crystal & case & functional & remark & nuclear quadrupole coupling constant C_Q of ⁶⁷Zn [MHz] \\
\hline
InGaZnO₄ (amorphous, quench rate = 3 K/ps) & Zn atom (bonded to 4 O; 3.82 Å from the defect) at interstitial H (charge -1; as H on metal; nearest metals In at 1.8 Å, Zn at 1.9 Å, Zn at 2.1 Å, Zn at 2.3 Å and In at 3.2 Å) & HSE06 on r2SCAN geometries & such values missed their lab check; a learned potential made the glass; usually not the lowest form at this charge; includes a lasting rearrangement of the glass & -24.5 \\